Computed values

- In5P2N2Sb (space group Cm, monoclinic): r²SCAN+SOC density of states within about 0.4 eV of the Fermi energy 0.096 states/eV per atom
- AgCuZnSiTe3Se (space group P1): HSE06 formation energy from the elements -0.3 eV atom⁻¹
- CsCl-type iron monosilicide, biaxial ε∥ = -2%, (110) plane: HSE12s lowest optical-branch frequency at the BZ center (negative for an imaginary mode) 299.1 cm^-1
- Ti2ZnN (space group R-3m, rhombohedral): optB88-vdW volume 13 Å3/atom
- GaAl2P2Sb (space group I-4m2), +1% biaxial strain in the (001) plane: PBEsol theoretical VBM–CBM gap 0.9 eV
- wurtzite-derived Zn2PN3, biaxial ε∥ = -2%, (010) plane: HSE06 theoretical smallest valence-to-conduction band gap at the same k-point 5.078 eV
- V2PdN (space group P6_3/mmc, hexagonal): mBEEF volume 11 Å3/atom
- KCd2InTeSe3 (space group Cm, monoclinic): r²SCAN+D3(BJ)-ATM hole effective mass mh* harmonically averaged over directions 0.388 m_e
- AlBP2 (space group P3m1, trigonal), [1-100] axis strained uniaxially by +0.5%: PBEsol (remark: without LO-TO splitting) top zone-centre optical mode 694 cm^-1
- Fe8Al (space group I4/mmm): mBEEF (remark: doubtful: it includes the strain energy of another functional's geometry) formation energy from the elements -0.1 eV atom⁻¹
- LaMn2Ge2N (space group Cmmm, orthorhombic): optB86b-vdW (remark: doubtful: it includes the strain energy of another functional's geometry) formation energy from the elements -0.6 eV atom⁻¹
- Sc2InN (space group C2/m, monoclinic): r²SCAN+D3(BJ) density of states within about 0.4 eV of the Fermi energy 0.468 states/eV per atom
- Cd3SnSe4 (space group I-42m, tetragonal), [100] axis strained uniaxially by +2%: MACE-MPA-0 (machine-learned potential) lowest optical-branch frequency at the BZ center (negative for an imaginary mode) 28.52 cm^-1
- Sc2Te (space group I4/mmm), +3% biaxial strain in the (001) plane: PET-OMat-S (machine-learned potential) (remark: without LO-TO splitting) top zone-centre optical mode 251 cm^-1
- Sr2SiF8 (space group C2/m), +3% uniaxial strain along [001], other dimensions held: HSE06+BSE binding energy of the first direct exciton 1.527 eV, n(589 nm) with excitonic effects 1.492
- CrCo2Al (space group Fm-3m): PBEsol magnetic moment per atom 0.8 μB/atom [experiment: saturation moment per atom = 0.388 μB (ground state)]
- AgZnVS3O (space group P1, triclinic): BLYP effective mass of electrons 0.76 m_e
- MgSnAsP (space group I212121): PBEsol hole effective mass mh* harmonically averaged over directions 0.196 m_e, GH 23.53 GPa, modulus of elasticity (Hill average) 61.82 GPa, ν_VRH 0.313, longitudinal wave velocity of the polycrystalline aggregate 4.677 km/s
- LiZn2InSe4 (space group I-42m): PBEsol θD from the mean sound velocity 231.7 K
- Mg2Be3STe4 (space group R3m, rhombohedral): PET-OMat-S (machine-learned potential) lowest optical-branch frequency at the BZ center (negative for an imaginary mode) 27.49 cm^-1
- GeBi2Te4 (space group R-3m, rhombohedral), under 1.5 GPa pressure: r²SCAN+rVV10 lowest optical-branch frequency at the BZ center (negative for an imaginary mode) 32.80 cm^-1
- Ir2Ga3 (space group P-3m1, trigonal): PBEsol formation energy from the elements -0.4 eV atom⁻¹
- Zn2Cd2SSe2Te (space group Amm2, orthorhombic): r2SCAN volume 26 Å3/atom
- Au3Ag (space group I4/mmm, tetragonal): PBEsol theoretical VBM–CBM gap 0.0 eV
- Hg2SeTe (space group P3m1, trigonal), [1-100] axis strained uniaxially by +0.75%: rev-vdW-DF2 theoretical VBM–CBM gap 0.0 eV
- Li2Ca2PAs (space group P-6m2): HSE06 (remark: doubtful: it includes the strain energy of another functional's geometry) formation energy from the elements -1.1 eV atom⁻¹
- Mo4Pt3Cu (space group Cmm2, orthorhombic): HSE06 density of states within about 0.2 eV of the Fermi energy 0.453 states/eV per atom
- YRh2GaBC (space group Fmm2, orthorhombic): WC theoretical VBM–CBM gap 0.0 eV
- CaCoGeSi2 (space group I4mm): mBEEF theoretical VBM–CBM gap 0.0 eV
- Na2LaBiSe4 (space group P2/m, monoclinic): HSE06 (remark: without LO-TO splitting) top zone-centre optical mode 181 cm^-1
- Rb3OBr (space group Pm-3m): PBEsol lowest optical-branch frequency at the BZ center (negative for an imaginary mode) 21.08 cm^-1
- Na2HfO3 (sodium hafnate) (space group C2/c, monoclinic): PBEsol (remark: doubtful: two programs disagree under PBEsol) hole effective mass mh* harmonically averaged over directions 2.710 m_e